Calculated properties

α-cristobalite SiO2(101) with a single-silanol density of 4.9 nm⁻², band of the Hf-Cl stretch of Cl bonded to Hf (the lower in wavenumber of 2 such; one mode per cell) at the reacting site after the step Ta-O-H* + HfCl4 → Ta-O-HfCl3* + HCl (earlier: TaCl5 binds at O-H and loses Cl as HCl, then H2O replaces the grafted group's Cl with OH, releasing HCl (four times)), computational cell 1.6 nm² in area / rev-vdW-DF2 (remark: the product may have lower forms) / mean internuclear distance r of the bonds taking part in the stretch 2.428 angstrom